With ωB97M-V/SMD//B3LYP-D4, we obtain for Si-O bond breaking by H2O in the water-solvated SiF3-OSi(OH)2F cluster model of SiO2 (3 further explicit waters, in pure water, associative path) (remark: this method missed its lab check) a gas-phase electronic component of the free-energy barrier at 25 °C of 13.3 kJ/mol, a ΔΔG‡_solv (continuum model, 25 °C) of 15.6 kJ/mol, a zero-point component ΔE_ZPE of the Gibbs activation energy at 25 °C of -5.9 kJ/mol, a thermal enthalpy component of the free energy barrier at 25 °C of -1.0 kJ/mol and a −TΔS‡ at 25 °C of 0.7 kJ/mol.

With r²SCAN, we obtain for hexagonal GaN (gallium nitride) in #186 (wurtzite structure, under a constant hydrostatic pressure of 8 GPa, in shear on (0001) along [1-100], other stresses relaxed, stress and strain counted from the hydrostatic state) a length of the most stretched Ga–N bond at 17.5% shear strain of 1.955 Å, a length of the most stretched Ga–N bond at 21% shear strain of 1.967 Å, a length of the most stretched Ga–N bond at 24.5% shear strain of 1.983 Å, a length of the most stretched Ga–N bond at 28% shear strain of 2.003 Å, a length of the most stretched Ga–N bond at 31.5% shear strain of 2.034 Å and a length of the most stretched Ga–N bond at 35% shear strain of 2.088 Å.

Calculations on the reaction O-[C4H12NSi]* + MoO2Cl2 → O-MoOCl2(O[C4H12NSi])* at a full inhibitor layer of bis(dimethylamino)dimethylsilane (bound by SiMe2(NMe2)2 + H* → SiC4H12N* + C2H7N; 3.1 per nm²) on a-Ta2O5 (4.7 OH/nm²) (1.27 nm² cell, gas at 10 Pa) with transition-state theory on r²SCAN+rVV10 (remark: not checked against measurements; one patch of a glass that a learned potential made; the product can fall back, so it assumes a further step that takes 1 s; the slab has a lower form; with estimated vibrations) yield a log10 of the net turnover frequency in s⁻¹ at 250 °C, neglecting competing reactions of -13.5, a log10 of the net turnover frequency in s⁻¹ at 400 °C, neglecting competing reactions of -12.8 and a log10 of the net turnover frequency in s⁻¹ at 550 °C, neglecting competing reactions of -13.1.

With PBEsol on HSE06 geometries, we obtain for the mean line of the regular O atoms inside the amorphous SiO2 in a stack of amorphous Y2O3/amorphous SiO2 heterostructure (remark: one small model of the interface) a σ(ΔEB) over atoms for O 1s (initial state) of 0.18 eV.

Calculations on Mn on Si's site in diamond cubic Si in Fd-3m (neutral, 3 unpaired electrons) with PBEsol (partly with r²SCAN force constants) + T-matrix and Boltzmann transport (remark: the same calculation in r2SCAN missed its lab check; leaves out scattering by the defect's spin or reorientation; rough, as its electronic state depends on the k-points; rough, as an atom is too loosely held to be harmonic) yield a defect density required to reduce the lattice thermal conductivity by 10% at 300 K of 2.7e+17 cm⁻³ and a defect density required to reduce the lattice thermal conductivity by 50% at 300 K of 1.3e+19 cm⁻³.

With RPBE on rescaled r²SCAN geometries, we obtain for a free-standing 0.74 nm thick (100) film of cubic RhAl (rhodium aluminide) in #221 (5 atomic layers, both faces Al-terminated, 300 K, current along [010]) (remark: not checked against measurements; functionals differ widely on its moments) a Sharvin conductance per unit width of 7.46 G₀/nm, a ballistic conductance per unit area of 0.766 ×10¹⁵ S/m², a ballistic conductance per unit area normalised by its bulk value of 1.60, a relative conductivity σ/σ_bulk (constant-τ approximation, same τ for both) of 0.891 and a proportion of the ballistic conductance G_bal in the spin channel with the higher transmission of 50 %.

Calculations on an O atom (bonded to 1 In, 1 Ga and 2 Zn; 3.61 Å from the defect) at an O vacancy (charge 0; the missing O was bonded to 1 In and 3 Zn; nearest metals In at 1.6 Å, Zn at 1.8 Å, Zn at 2.2 Å, Zn at 2.6 Å and In at 3.2 Å) in amorphous InGaZnO4 (a-InGaZnO4) with r²SCAN (remark: such values missed their lab check; a learned potential made the glass) yield a C_Q(¹⁷O) of -3.00 MHz and an EFG tensor asymmetry of 0.20.

Calculations on gaseous AlCp (10 Pa in 100 Pa of N2) with unimolecular rate theory on ωB97M(2)//PBE0-D3(BJ) (remark: the same calculation in ωB97M-V missed its lab check on main-group rates) yield an upper-limit log10 k_tot (k_tot in s⁻¹), single-step unimolecular dissociation, all channels, 100 °C of -38.4, an upper-limit log10 k_tot (k_tot in s⁻¹), single-step unimolecular dissociation, all channels, 200 °C of -26.5, an upper-limit log10 k_tot (k_tot in s⁻¹), single-step unimolecular dissociation, all channels, 300 °C of -18.7, an upper-limit log10 k_tot (k_tot in s⁻¹), single-step unimolecular dissociation, all channels, 400 °C of -13.3 and a temperature for an upper-limit total one-step unimolecular decomposition rate of 0.01 s⁻¹ of 785 °C.